Computed values

[r²SCAN] amorphous multicomponent oxide with In, Ga and Zn cations in a mole ratio of 4:1:1, O atom (bonded to 3 In; 3.58 Å from the defect) at an O vacancy (charge +2; the missing O was bonded to 4 In; nearest metals In at 2.2 Å, In at 2.4 Å, In at 2.5 Å, In at 2.7 Å and In at 3.6 Å) (remark: such values missed their lab check; a learned potential made the glass): oxygen-17 quadrupolar coupling C_Q = 4.00 MHz, quadrupolar asymmetry parameter ηQ = 0.26